* Co [P63/mmc], step along [1-210] (that of faces tilted towards (10-10)) on the (10-11) surface, unreconstructed, terrace ending in a close pair of planes, one layer high, from the vicinal (30-32) surface with terraces 12.5 Å wide, second lowest-energy edge termination in PBEsol, whose least coordinated atom is Co with 6 neighbours, mean over the Co atoms with 8 neighbours within 2.92 Å: PBEsol outward displacement from the bulk position normal to the vicinal surface -0.04 angstrom, mean bond strain with respect to the bulk crystal -0.7 %, occupied d-band center relative to the Fermi level -2.00 eV, site-resolved magnetic moment 1.77 μB
* second reaction intermediate for cleavage of the Si–N bond in SiF3-N(SiH3)2 (silicon nitride cluster model) by HF2⁻ in aqueous solution, 2 further explicit waters, etchant at 1 mol/L, associative path; at this point: adduct: ωB97M-V/SMD//B3LYP-D4 Si(central)–N(leaving) Wiberg index 0.59, IAO atomic charge at the Si centre 1.95 e, IAO charge q(N) of the leaving atom -1.33 e
* HF* on Si-terminated PtSi(011) (b < a < c) at a preadsorbed F coverage of 5.7 nm⁻², 1.58 nm² of surface per periodic cell: r2SCAN+rVV10//rev-vdW-DF2 (remark: the same calculation in rev-vdW-DF2 missed its lab check on clean surfaces; the surface itself rearranges; the layer rearranges into a lower form than its reference) adsorption energy E_ads (negative = bound) -0.39 eV, change in E_ads with respect to the pristine surface (positive = less strongly bound) -0.13 eV
* an O vacancy with added 2 F near the interface of SiO2 on the polar faces of Al0.25Ga0.75N, 1.0 Å into the amorphous SiO2 from interface 1, the metal face, (0001), of Al0.25Ga0.75N against SiO2: r²SCAN (remark: one site in one model; includes a wider rearrangement of the stack; not checked against measurements) passivation reaction energy E_r (products minus reactants) using F2 molecules as the reference, with the Fermi level halfway between the Al0.25Ga0.75N band edges -9.76 eV, passivation reaction energy (negative if exothermic) from 2 HF, releasing H2 (Fermi level at mid-gap of Al0.25Ga0.75N) -4.13 eV
* gaseous Cr(CO)5(NCMe), name: (acetonitrile)pentacarbonylchromium: r2SCAN-D4//ωB97X-D3(BJ) (remark: not checked against measurements; the double hybrid and the other functionals disagree) vertical ionization potential 7.58 eV, adiabatic ionization potential 7.43 eV
* initially bare TiN(100), after 5.6 exchanges per nm² of N for O, one impact of a neutral 25 eV Ar atom, incidence along the surface normal, lateral distance 1.02 Å to an O at the top and 1.35 Å to a Ti 0.2 Å below the top, slab temperature 0 K: r²SCAN (remark: not checked against measurements; one trajectory, not a mean) residual energy change ΔE (relaxed slab and departed species at rest minus unperturbed slab and free projectile) 1.80 eV
* Ta4N3 [I4/mmm], Fe interstitial defect, defect rock salt, vacancies ordered: PBEsol on r2SCAN geometries (remark: not checked against measurements) E_sol(Fe) vs. bulk Fe 3.38 eV
* Ni interstitial defect in hydrogenated amorphous silicon nitride with excess Si (SiN:H, 13 at.% H), charge state 0, averaged over cells: HSE06 on r2SCAN geometries (remark: not checked against measurements; the glass is a bond-switching model) diffusion barrier for 10 Å of travel starting at the global-minimum site 1.90 eV
* perovskite BaTiO3 with 2 K for Ba and 1 O vacancy in 8 formula units, lowest arrangement found, stress-free, space group Cm, pseudocubic axes a ≤ b ≤ c: PBEsol on r2SCAN+rVV10 geometries (remark: this method missed its lab check) optical dielectric constant ε_opt (E ∥ a) 5.83, optical dielectric constant along the b axis 5.83, high-frequency dielectric constant along c 5.32
* monoclinic HfO2 [P21/c], C on O's site next to Ta on Hf's site, charge +2, spin 1/2, on the O site with 3 Hf at a mean 2.08 Å, about C1 symmetry, nucleus: O with 3 Hf at 2.05 to 2.10 Å, 2.8 Å from the atom with the most spin: HSE06 atomic p spin population ρ_p (PAW sphere) 0.015 electrons
* AlH(CH3) adsorbed on a NiAl(110) surface terminated by aluminum and nickel and already carrying 2.4 cyclopentadienyl ligands per square nanometer, 1.64 nm² of surface per periodic cell: rev-vdW-DF2 (remark: this method missed its lab check on clean surfaces; the search may have missed a lower arrangement of the layer; the clean surface's cell may differ in width) change in E_ads with respect to the pristine surface (positive = less strongly bound) 0.00 eV
* reaction Ni(CH2CHCH2)(Cp)* → Ni(CH2CHCH2)* + (Cp)* on Ni-terminated δ-Ni2Si(100) (axes b < a < c) precovered with 5.7 CH3 per nm², 1.05 nm² of surface per periodic cell: r2SCAN+rVV10//rev-vdW-DF2 (remark: the same calculation in rev-vdW-DF2 missed its lab check on clean surfaces' barriers; the layer rearranges into a higher form than its reference, and a lower one may exist; any barrier to entering the layer is left out; no saddle, and the path may rise further) barrier along the proposed path, relative to the gas-phase reactant 0.08 eV